Simulation summary

When DyCrO3 (space group Pnma) (temperature: 300, grain: 50, mass of: Dy, mass: 40.0) is calculated with Boltzmann equation in r2SCAN+U, with Dy's mass set to 40 (remark: without scattering by spins), the κph along b (300 K, Peierls–Boltzmann equation, r²SCAN+U, mass substitution on one element) is 12.61 W m⁻¹ K⁻¹, the κL along c at 300 K (r2SCAN+U BTE, modified mass for one element) is 11.74 W m⁻¹ K⁻¹ and the mean LTC at 300 K and 50 nm grain size from BTE calculations in r2SCAN with a Hubbard U correction after changing one element's atomic mass is 6.84 W m⁻¹ K⁻¹.
We ran Boltzmann equation in r2SCAN+U, with Ba's mass set to 87.6 on BaCu₂O₃ (space group Cmmm) (temperature: 300, mass of: Ba, mass: 87.6) (remark: without scattering by spins) and found that its κph along b (300 K, Peierls–Boltzmann equation, r²SCAN+U, mass substitution on one element) is 7.79 W m⁻¹ K⁻¹ and its κL along c at 300 K (r2SCAN+U BTE, modified mass for one element) is 3.76 W m⁻¹ K⁻¹.